First-principles data

Formula; Symmetry; Case; Theory; Remark; Result
amorphous mixed oxide of indium, gallium and zinc in the atomic proportions 3:1:1; -; "10 non-hydroxyl O atoms (those within 4 Å of the defect) at interstitial H (charge -1; as a hydroxyl; nearest metals Ga at 2.4 Å, Ga at 2.4 Å, In at 3.0 Å, In at 3.0 Å and Zn at 3.3 Å)"; DFT (r2SCAN); "not checked against measurements; a learned potential made the glass; metals trap two of the electrons, and in HSE06 such forms are almost never as stable as charge +1; includes a lasting rearrangement of the glass; without the cell's charged background, about 0.2 eV higher per unit of positive charge"; mean O 1s binding energy shift in the initial-state approximation, relative to the same atoms without the defect -0.05 eV
amorphous mixed oxide of indium, gallium and zinc in the atomic proportions 2:1:1; -; "O atom (neighbours Zn at 1.98 Å (which has 5 O), In at 2.07 Å (6 O), In at 2.08 Å (4 O); 2.6 Å from the defect) at an O vacancy with one H 3.4 Å away (charge 0; as H on metal; the missing O was bonded to 3 In and 1 Zn; the metals nearest to the vacant site are Ga at 1.7 Å, In at 1.8 Å, In at 2.3 Å, Zn at 2.9 Å and In at 3.6 Å)"; LAK on r²SCAN geometries; "not checked against measurements; a learned potential made the glass; this form is never the stable one in HSE06"; "A_iso(¹⁷O) -51.0 MHz; smallest-magnitude ¹⁷O A-tensor principal component -39.4 MHz; ¹⁷O hyperfine principal value (intermediate in magnitude) -40.0 MHz; principal ¹⁷O HFCC (largest in magnitude) -73.8 MHz"
gaseous PtO(CH3)2(CO)2; -; -; ωB97X-D3(BJ); a species has a lower, rearranged form; dipole moment 4.40 D
gas-phase ligand exchange Al(CH3CH(CH3)O)(CH3)2 + GeH4 → AlH(CH3)2 + GeH3OCH(CH3)2; -; -; PBE0-D3(BJ)//ωB97X-D3(BJ); "not checked against measurements; the saddle lies below the separated products"; 298 K activation enthalpy for the singlet channel measured from the separated-reactant asymptote 35.6 kJ mol⁻¹
gaseous triplet CuH(SiHCl2)(acac); -; acac: acetylacetonate; ωB97X-D3(BJ); "a species has a lower, rearranged form; a species is a high-lying triplet, not what would really form"; dipole moment 4.07 D
Zn-doped rock-salt CaO (1 Zn replacing Ca in 16 formula units); -; I4mm, cell relaxed at zero pressure, pseudocubic frame with a ≤ b ≤ c; r²SCAN+rVV10; "this method missed its lab check; functionals give different space groups"; "soft-mode frequency along the a axis 64 cm⁻¹; soft-mode frequency ωs in the b direction 64 cm⁻¹; ω_soft (E ∥ c) 46 cm⁻¹; fraction of the a-axis ionic permittivity due to the soft mode 0.50; fraction of the b-axis ionic permittivity due to the soft mode 0.50; ratio of the soft-mode dielectric strength to the ionic permittivity along c 0.68"
decomposition of CH3CCH* into CH2CCH* and H* over Si/Ti-terminated TiSi2(131) in the C54 phase (lattice constants ordered a < b < c); -; -; harmonic transition-state theory on rev-vdW-DF2; this method missed its lab check on barriers; "log10 of the rate constant of the forward reaction in s⁻¹ at 200 °C 6.8; log10 of the rate constant of the forward reaction in s⁻¹ at 300 °C 7.8; log10 of the rate constant of the forward reaction in s⁻¹ at 400 °C 8.5; log10 of the reverse rate constant in s⁻¹ at 300 °C, per site at unit coverages 8.0; log10 of the reaction probability per gas-surface collision at 300 °C 0.0"
(101) surface of α-cristobalite SiO2 with 4.9 Q³ silanols/nm²; -; "band of the Si-O stretch of OH bonded to Si (the lower in wavenumber of 2 such; one mode per cell) at the reacting site after the step O-SiMe3* + ZnEt2 → O-ZnEt* + SiMe3Et (earlier: SiMe3(NMe2) binds at O-H and loses NMe2 as HNMe2), supercell cross-section 1.6 nm²"; DFT-PBEsol; "not checked against measurements; the product may have lower forms"; integrated IR absorption intensity per cell, polarised along the surface normal 83 km/mol
(0001) surface of β-Si3N4 bearing 6.0 NH2 and 6.0 NH per square nanometer; -; "band of the Si-N stretch of NH2 bonded to Si (mixed with the motion of the slab's own bonds; one mode per cell) at the reacting site before the step N-H* + SiCl4 → N-SiCl3* + HCl, supercell cross-section 1.5 nm²"; rev-vdW-DF2; -; d_avg of the bonds involved in the stretching mode 1.741 Å
amorphous ternary oxide containing indium and gallium in a mole ratio of 1 to 1; -; "O atom (bonded to 3 In and 1 Ga; 2.76 Å from the defect) at an O vacancy holding one H (charge +1; as H on metal; the missing O was bonded to 2 In and 2 Ga; nearest metals Ga at 1.6 Å, In at 2.2 Å, In at 2.3 Å, Ga at 2.6 Å and Ga at 3.6 Å)"; HSE06 on r²SCAN geometries; "such values missed their lab check; a learned potential made the glass"; oxygen-17 quadrupolar coupling C_Q -1.83 MHz
TeO2 glass; -; reaction Te-O + H2O → Te-OH + H-O of one molecule with one Te-O bond, a single typical 2.13 Å bond between the attacked Te (bound to 4 O) and the leaving O (bound to 2 Te, bond angle 132°); r²SCAN+rVV10; "a learned potential made the glass; other bonds change too"; "ZPE correction to the energy of the reactant complex (relative to the isolated molecule and pristine glass) 0.10 eV; zero-point energy correction to the reaction energy (relative to the free gas and the empty glass) 0.07 eV"
Mg3CdTe4; P-43m, #215; N_{i} center, ordered alloy; hybrid DFT (HSE06); "a lower state may be missing; spin-orbit coupling matters here, and is left out; a charge may not be stable; the host's gap may be too narrow; this method missed its lab check"; "(2+/+) charge transition level above the VBM 0.14 eV; (2+/+) charge transition level below the CBM 2.62 eV; (−/3−) charge transition level above the VBM 2.65 eV; (−/3−) charge transition level below the CBM 0.10 eV"